DFT results

| compound | symmetry | functional | directionally averaged hole effective mass (harmonic mean) [m_e] | G_Hill [GPa] | polycrystalline Young's modulus (Hill) [GPa] | C11 [GPa] | C12 [GPa] |
|---|---|---|---|---|---|---|---|
| Ag3Na3Sb2 | R-3m | vdW-DF2 | 0.370 | 7.75 | 20.91 | 42.96 | 15.44 |